* 4H-SiC in P63mc, interstitial Si, 4H polytype, charge 0, Cs symmetry, local vibrational mode: the 4th highest of 4 found about its light atoms, mostly of atoms other than the defect's Si, in a phonon gap: DFT (r2SCAN) (remark: further local modes may be missing) fractional contribution to the mode kinetic energy from a C neighbour 1.77 Å away from the Si of the defect 0.24, fraction of the mode's kinetic energy on a C atom 2.03 Å from the defect's Si atom (larger fraction of 2 such atoms) 0.20, kinetic energy fraction of the mode localized on the smaller contributor of the 2 C neighbors at 2.03 Å from the defect Si 0.10, modal kinetic energy fraction (one Si at 2.14 Å from the defect Si) 0.05, fraction of the mode's kinetic energy on a nearby C atom 0.03, E_kin(atom)/E_kin(mode) for Si at 2.55 Å from the defect's Si (higher ratio of 2 such atoms) 0.02
* diamond cubic Si in Fd-3m, C on Si's site next to interstitial O, charge 0, Cs symmetry, local vibrational mode: the 3rd highest of 5: DFT (r2SCAN) KE(defect C)/KE(mode) 0.72, fractional contribution to the mode kinetic energy from a Si neighbour 1.61 Å away from the O of the defect 0.15, fractional contribution to the mode kinetic energy from a Si neighbour 1.97 Å away from the C of the defect 0.04, fractional contribution to the mode kinetic energy from a Si neighbour 1.63 Å away from the O of the defect 0.03, displacement angle θ relative to ⟨100⟩ (defect C) 9 °
* HfZrO4 in Pc, defect pair of a Sc dopant on a Hf site and a H interstitial, polar orthorhombic phase, Hf and Zr in alternate (001) planes, charge +1, C1 symmetry, local vibrational mode: the highest of 3, mainly a stretch of O-H: DFT (r2SCAN) KE(defect H)/KE(mode) 0.94, normalized kinetic energy distribution (KED) weight in the mode for a neighboring O atom 0.98 Å away from the defect's H 0.06
* alpha-quartz SiO2, defect pair of a C dopant on a Si site and a N dopant on an O site, charge 0, C1 symmetry, local vibrational mode: the 2nd highest of 4, mainly a stretch of O-C, in a phonon gap: DFT (r2SCAN) KE(defect C)/KE(mode) 0.33, fraction of the mode's kinetic energy on an O atom 1.40 Å from the defect's C (largest fraction among 3 such atoms) 0.32, fraction of the mode's kinetic energy on an O atom 1.40 Å from the defect's C (2nd largest fraction among 3 such atoms) 0.09, mode kinetic energy fraction on O at 1.40 Å from the defect C atom (3rd highest value among 3 such neighbors) 0.03, vibration angle of the defect's C atom with respect to the c-axis 68 °
* C in Fd-3m, Be on C's site next to interstitial H, charge -1, Cs symmetry, local vibrational mode: the 2nd highest of 3: DFT (r2SCAN) KE(defect H)/KE(mode) 0.81, fractional contribution to the mode kinetic energy from a C neighbour 1.12 Å away from the H of the defect 0.13, KE(defect Be)/KE(mode) 0.05, displacement angle θ relative to ⟨111⟩ (defect H) 1 °
* sapphire (Al2O3), O self-interstitial, charge -2, C2 symmetry, local vibrational mode: the highest of 2: DFT (r2SCAN) KE(defect O)/KE(mode) 0.24, normalised kinetic energy distribution (KED) weight in the mode for a neighbouring O atom 2.19 Å away from the defect's O 0.23, normalised kinetic energy distribution (KED) weight in the mode for a neighbouring O atom 2.15 Å away from the defect's O 0.22, fraction of the mode's kinetic energy on a nearby O atom 0.20, vibration angle of the defect's O atom with respect to the c-axis 33 °
* monoclinic HfO2 in P21/c, C on O's site next to In on Hf's site, charge +3, at a 3-fold site of O, C1 symmetry, local vibrational mode: the 2nd highest of 3: DFT (r2SCAN) (remark: the structure may be metastable in r2SCAN) KE(defect C)/KE(mode) 0.67, normalized kinetic energy distribution (KED) weight in the mode for a neighboring O atom 1.42 Å away from the defect's C 0.11, normalized kinetic energy distribution (KED) weight in the mode for a neighboring O atom 1.40 Å away from the defect's C 0.11, normalized kinetic energy distribution (KED) weight in the mode for a neighboring O atom 1.45 Å away from the defect's C 0.02
* beta-Si3N4 in P63/m, defect pair of a missing N atom and a H interstitial, charge -3, Cs symmetry, local vibrational mode: the 2nd highest of 2, a bend or wag of H across its bond to Si, in a phonon gap: DFT (r2SCAN) KE(defect H)/KE(mode) 0.47, fraction of the mode's kinetic energy on a nearby N atom 0.12, vibration angle of the defect's H atom with respect to the c-axis 3 °
* monoclinic ZrO2 in P21/c, defect pair of a missing Zr atom and a H interstitial, charge -3, C1 symmetry, local vibrational mode: the 2nd highest of 2, a bend or wag of H across its bond to O: DFT (r2SCAN) (remark: the structure may be metastable in r2SCAN) KE(defect H)/KE(mode) 0.91, normalized kinetic energy distribution (KED) weight in the mode for a neighboring O atom 0.98 Å away from the defect's H 0.06
* InGaZnO4 in P2/m, defect pair of a Li dopant on a Zn site and a Si dopant on a Ga site, Ga and Zn ordered in rows, charge 0, C1 symmetry, local vibrational mode: the 2nd highest of 4: DFT (r2SCAN) KE(defect Si)/KE(mode) 0.39, KE(O)/KE(mode) for O at 1.64 Å from defect Si (higher ratio of 2 such atoms) 0.33, fraction of the mode's kinetic energy on an O atom 1.64 Å from the defect's Si (smaller fraction of 2 such atoms) 0.14, normalized kinetic energy distribution (KED) weight in the mode for a neighboring O atom 1.67 Å away from the defect's Si 0.10
* GaN, defect pair of an In dopant on a Ga site and a H interstitial, charge -1, Cs symmetry, local vibrational mode: the highest of 3, mainly a stretch of In-H: DFT (r2SCAN) KE(defect H)/KE(mode) 0.97, vibration angle of the defect's H atom with respect to the c-axis 82 °
* MgO, defect pair of a B dopant on a Mg site and a H interstitial, charge +2, Cs symmetry, local vibrational mode: the 3rd highest of 7: DFT (r2SCAN) KE(defect B)/KE(mode) 0.73, KE(O)/KE(mode) for O at 1.40 Å from defect B (higher ratio of 2 such atoms) 0.11, fraction of the mode's kinetic energy on an O atom 1.40 Å from the defect's B (smaller fraction of 2 such atoms) 0.11, displacement angle θ relative to ⟨110⟩ (defect B) 1 °